{"compound": "As2Se2S", "space_group": "R3m", "system": "mobile electrons", "method": "HSE06 + spin-orbit coupling", "thermopower S with 1e+18 carriers/cm³ at 900 K [μV K⁻¹]": -541, "thermopower S with 1e+19 carriers/cm³ at 900 K [μV K⁻¹]": -433, "thermopower S with 1e+20 carriers/cm³ at 900 K [μV K⁻¹]": -254, "thermopower S with 1e+21 carriers/cm³ at 900 K [μV K⁻¹]": -135}